DFT results

dissociation of adsorbed CH3NC into adsorbed CH2NC and an adsorbed H atom on Ni-terminated δ-Ni2Si(100) (axes b < a < c) | rev-vdW-DF2 (remark: this method missed its lab check) | activation energy (Ea) relative to the adsorbed reactant state 0.99 eV